monoclinic ZrO2 (P21/c), Sc on Zr's site next to interstitial H, charge -1, spin 1/2, about C1 symmetry, nucleus: Zr with 7 O at 2.09 to 2.26 Å, 3.35 Å from the atom with the most spin by PBEsol on HSE06 geometries (remark: hardly checked against measurements for such a metal; this charge is never the stable one; the orbital term is left out, and may be large; the isotropic part lacks core polarization) → axial ⁹¹Zr hyperfine coupling b (A∥ = a + 2b) -5.27 MHz
gas-phase ligand exchange Ti(N(CH3)2)2Cl2 + SiH2Cl2 → Ti(N(CH3)2)Cl3 + SiH2ClN(CH3)2 by transition-state theory with Eckart tunneling on PBE0-D3(BJ)//ωB97X-D3(BJ) (remark: not checked against measurements; a lower saddle may exist) → log10 of the rate constant in cm³ molecule⁻¹ s⁻¹ (100 °C, high-pressure limit) -19.6, log10 of the rate constant in cm³ molecule⁻¹ s⁻¹ (200 °C, high-pressure limit) -19.0, log10 of the rate constant in cm³ molecule⁻¹ s⁻¹ (300 °C, high-pressure limit) -18.6, log10 of the rate constant in cm³ molecule⁻¹ s⁻¹ (400 °C, high-pressure limit) -18.3
substitutional nitrogen (N_O) with additional hydrogen near the a-HfO2/a-In3GaZn2O8 heterointerface, d_int = 6.4 Å (in a-In3GaZn2O8, from interface #1) by HISS (remark: one site in one model; a metastable level in HSE06; the glass itself may hold the carrier; the passivant doesn't stay bonded at the defect; includes a wider rearrangement of the stack; its depth differs with its charge; the same calculation in HSE06 missed its lab check) → transition level above valence band of amorphous In3GaZn2O8 (+5/+4) 0.71 eV, transition level above valence band of amorphous In3GaZn2O8 (+3/+2) 2.53 eV
corundum (Al2O3), Y_Al-La_Al complex, charge +1, spin 1/2, about C1 symmetry, nucleus: Al with 6 O at 1.84 to 1.97 Å, 1.87 Å from the atom with the most spin by DD-PBE0 on HSE06 geometries → quadrupole coupling eQVzz/h of ²⁷Al 2.20 MHz, net spin on the atom (in its Voronoi cell) -0.005 electrons
wurtzite ZnO (P63mc), point defect Se_O, ground-state configuration in each charge state by DD-r²SCAN (remark: not checked against measurements) → relaxation volume (charge +2, Fermi level at the valence band top) 21.5 Å³, relaxation volume (charge +2, Fermi level at the conduction band bottom) 26.5 Å³, slope of the formation energy with tensile biaxial strain in the (001) plane (charge +2, Fermi level at the valence band top) -286 meV/%, slope of the formation energy with tensile strain under uniaxial stress along [100] (charge +2, Fermi level at the valence band top, minimum over orientations) -91 meV/%, slope of the formation energy with tensile strain under uniaxial stress along [100] (charge +2, Fermi level at the valence band top, maximum over orientations) -72 meV/%
TiN(111), with a full layer of NH in the places of the next N, reaction N-TiBr3* + NH3 → N-TiBr2(NH2)* + HBr (co-reactant's ligand exchange; following N-H* + TiBr4 → N-TiBr3* + HBr; the grafted Ti is bonded to one N and two NH of the surface), 0.93 nm² cell by transition-state theory on r²SCAN+rVV10 (remark: this method missed its lab check on barriers; a higher saddle may lie on the way; a lower path may exist; the products lie above the transition state) → log10 of the rate constant of crossing the barrier in s⁻¹ (from the adsorbed state, 300 °C) -1.4, log10 of the rate constant of crossing the barrier in s⁻¹ (from the adsorbed state, 400 °C) 0.6
TaN (P-6m2), Sn migration by the vacancy mechanism, on N's site, paired with a vacancy of N, rich limits set by the pure elements or spontaneous vacancies, ignoring other compounds by PBEsol on r²SCAN geometries (remark: the same calculation in r2SCAN missed its lab check; may not be converged with the cell's size; a structure wasn't relaxed in its final electronic state; diffusion in real samples may be far faster) → activation energy of diffusion with equilibrium vacancies (Ta-rich) 6.06 eV, activation energy of diffusion with equilibrium vacancies (N-rich) 8.73 eV
amorphous indium gallium zinc oxide with an atomic ratio of In:Ga:Zn = 1:4:1, O atom (neighbours Ga at 1.86 Å (which has 5 O), Ga at 1.89 Å (5 O), In at 2.11 Å (5 O)), quenched, defect-free, sample ID 7, 1 eV broadening applied, energy calibrant: measured ZnO peak by r²SCAN with half a core hole (remark: such values missed their lab check; a learned potential made the glass) → onset of the O K-edge absorption (where the cross-section reaches 0.25 Mb) 531.99 eV, centroid of the O K-edge absorption (over 528 to 548 eV) 539.11 eV, peak energy of the O K-edge absorption (1st of 2 peaks) 535.2 eV, peak energy of the O K-edge absorption (2nd of 2 peaks) 541.1 eV